triclinic Cu2ZnSiTe2Se2 (space group P1) was studied in rSCAN (remark: doubtful: it includes the strain energy of another functional's geometry), where its ΔH_mix relative to Cu2ZnSiTe4 (P1) and Cu2ZnSiSe4 (P1) equals 14.54 meV atom⁻¹.